DFT results

| compound | space group | system | theory | remark | relative energy taking the Cm atomic ordering with 42% unlike-species pairs as zero [meV per atom] |
|---|---|---|---|---|---|
| monoclinic AlIn3As4 | Cm, #8 | Cm-ordered, unlike-pair fraction 46% | PET-OMat-S (machine-learned potential) | - | -3.489 |
| monoclinic Zn4SSe3 | Pm, #6 | - | GGA-PBEsol | doubtful: it relaxed to a cell whose proportions differ from the given one's by over 8% | 2.030 |